DFT results

| compound | case | theory | remark | result |
|---|---|---|---|---|
| COOH adsorbate on Ni2Al3(10-11), Al-terminated | - | r2SCAN+rVV10//rev-vdW-DF2 | the same calculation in rev-vdW-DF2 missed its lab check | formation energy E_f with respect to gaseous H2O, CH4 and H2 0.64 eV |
| SiH2I adsorbed on Si-terminated TaSi2(10-12) precovered with 7.9 CH3 per nm² | 1.53 nm² cell | optB88-vdW//rev-vdW-DF2 | the same calculation in rev-vdW-DF2 missed its lab check on clean surfaces; the surface itself rearranges; the layer rearranges into a higher form than its reference, and a lower one may exist; an adsorbed state may be short-lived; the layer has a lower arrangement that the search missed | formation energy E_f with respect to gaseous SiH4, HI and H2 -0.94 eV; weakening of adsorption relative to the clean surface (positive if weaker) 0.80 eV |
| As vacancy in the interface region of Al2O3 on As-terminated GaAs(001) | 3.6 Å into the GaAs from interface 1, the upper As-terminated (001) face of GaAs against Al2O3, at a site bonded to 4 Ga, Fermi level at the VBM of GaAs, against grey As | DFT (r2SCAN) | one site in one model; includes a wider rearrangement of the stack; the defect moves or rebonds away from this site; not checked against measurements | defect formation energy E_f for q = +1 2.69 eV |
| AlH(acac) adsorbed on Pt(111) | acac: acetylacetonate | optB88-vdW//rev-vdW-DF2 | the same calculation in rev-vdW-DF2 missed its lab check; a pose with a barely broken bond is lower; some starts fell apart, so it may be short-lived | formation energy ΔE_f with respect to solid aluminum and gaseous CH4, H2O and H2 1.24 eV |
| Al(N(CH3)2)(acac) adsorbed on Al/Cu-terminated η2-CuAl(001) (axes b < c < a) | acac: acetylacetonate | rev-vdW-DF2 | this method missed its lab check | formation energy relative to Al(s), CH4(g), H2O(g), NH3(g) and H2(g) 2.76 eV |
| CH2 on CH2CHCHCH2/Ru(0001) at a precoverage of 2.0 CH2CHCHCH2/nm² | 1.02 nm² cell | r2SCAN+rVV10//rev-vdW-DF2 | the same calculation in rev-vdW-DF2 missed its lab check on clean surfaces | formation energy ΔE_f with respect to gaseous CH4 and H2 0.56 eV; weakening of adsorption relative to the clean surface (positive if weaker) 0.19 eV |
| adsorbed H on OH-precovered (5.1 nm⁻²) Si-terminated IrSi(011) (cell axes ordered b < a < c) | 1.57 nm² cell | RPBE//rev-vdW-DF2 | the same calculation in rev-vdW-DF2 missed its lab check on clean surfaces | E_form (ref. H2(g)) -0.42 eV; weakening of adsorption relative to the clean surface (positive if weaker) -0.19 eV |
| Zn_Hf point defect close to the interface of amorphous HfO2 on amorphous InGaZn4O7 | 1.0 Å into the amorphous HfO2 from interface 2, at a site bonded to 7 O, Fermi level at the VBM of amorphous InGaZn4O7, against hcp Zn and hcp Hf | HISS | one site in one model; includes a wider rearrangement of the stack; a hybrid's energy for a metal is a doubtful reference; not checked against measurements | defect formation energy E_f for q = +1 8.02 eV |